First-principles data

Crystal, Case, Functional, Remark, "Relative energy of substitutional Pt, referenced to the most stable Pt state there [eV]", "Relative energy of the substitutional Pt–vacancy pair on Ru sites, referenced to the most stable Pt state there [eV]"
Pt diffusion along the coincidence interface of Ru(0001) with Ti-terminated TiN(111), "matched at 16:13 surface cells, rotated by 13.9°, TiN strained by 0.3% and 0.3%", RPBE, the same calculation in r2SCAN missed its lab check; an idealized interface, 0.00, 1.48